{"compound": "calcium pyrovanadate", "space_group": "P-1", "system": "gap: HSE06, wavelength: 589, thickness: 500", "method": "r2SCAN meta-GGA", "calculated EP at the smallest direct gap [eV]": 0.00}
{"compound": "beta-gallium(II) sulfide", "space_group": "P63/mmc", "system": "gap: HSE06, wavelength: 589, thickness: 500", "method": "r2SCAN+rVV10", "calculated EP at the smallest direct gap [eV]": 2.53}
{"compound": "C2 Ca1 N2 Se2", "space_group": "C2/c", "system": "gap: HSE06, wavelength: 589, thickness: 500", "method": "r2SCAN meta-GGA", "calculated EP at the smallest direct gap [eV]": 0.00}
{"compound": "CaGaO(BO3)", "space_group": "Ccc2", "system": "gap: HSE06, wavelength: 589, thickness: 500", "method": "r2SCAN meta-GGA", "calculated EP at the smallest direct gap [eV]": 0.13}
{"compound": "N3 Ta1 Th1", "space_group": "Pnma", "system": "gap: HSE06, wavelength: 589, thickness: 500", "method": "r2SCAN meta-GGA", "calculated EP at the smallest direct gap [eV]": 0.87}
{"compound": "O1 Pr1 S1", "space_group": "Cmce", "system": "gap: HSE06, wavelength: 589, thickness: 500", "method": "r2SCAN meta-GGA", "remark": "4f levels left out", "calculated EP at the smallest direct gap [eV]": 0.12}
{"compound": "Br2 F1 La2 N1", "space_group": "Ibam", "system": "gap: G0W0, wavelength: 589, thickness: 500", "method": "r2SCAN meta-GGA", "calculated EP at the smallest direct gap [eV]": 0.00}
{"compound": "tetragonal ZrOS", "space_group": "P4/nmm", "system": "gap: HSE06, wavelength: 589, thickness: 500", "method": "r2SCAN meta-GGA", "calculated EP at the smallest direct gap [eV]": 0.00}
{"compound": "layered perovskite Ca3Ti2O7", "system": "gap: HSE06, wavelength: 589, thickness: 500", "method": "r2SCAN meta-GGA", "calculated EP at the smallest direct gap [eV]": 0.02}
{"compound": "Ge1 Pt1 S1", "space_group": "Pca21", "system": "gap: HSE06, wavelength: 589, thickness: 500", "method": "r2SCAN meta-GGA", "calculated EP at the smallest direct gap [eV]": 0.77}
{"compound": "Ca1 Ge1 Sr1", "space_group": "Pnma", "system": "gap: HSE06, wavelength: 589, thickness: 500", "method": "r2SCAN meta-GGA", "calculated EP at the smallest direct gap [eV]": 2.14}
{"compound": "Al7Ge8SbO28", "space_group": "P1", "system": "gap: HSE06, wavelength: 589, thickness: 500", "method": "r2SCAN meta-GGA", "calculated EP at the smallest direct gap [eV]": 0.06}
{"compound": "La2MgTiO6", "space_group": "P21/c", "system": "gap: HSE06, wavelength: 589, thickness: 500", "method": "r2SCAN+U", "calculated EP at the smallest direct gap [eV]": 0.08}
{"compound": "beta-K2SO4-type thallium(I) selenate", "system": "gap: G0W0, wavelength: 589, thickness: 500", "method": "r2SCAN+rVV10", "calculated EP at the smallest direct gap [eV]": 0.75}